DFT results

AM05 gives Zr4RuOs3Fe4Sn4 (P-43m) (remark: doubtful: it includes the strain energy of another functional's geometry) a ΔE_mix vs. P-43m ZrRuFeSn and P-43m ZrOsFeSn of -0.684 meV/atom.
HSE06 predicts that Zr2RuOsFe2Sn2 (P-42m, #111) has a ΔE_mix vs. P-43m ZrRuFeSn and P-43m ZrOsFeSn of -3.328 meV/atom.